Simulation summary

gas-phase reaction YCp2(iPr) → YCp2 + iPr by PBE0-D3(BJ) => Y-C distance to the leaving ligand in the reactant 2.368 Å, total Wiberg-Mayer bond order to the leaving ligand 0.68, relaxed force constant of the bond that breaks 137 N/m, Bader charge on the leaving ligand in the reactant -0.62 e, electronic dissociation energy to unrelaxed fragments 291 kJ/mol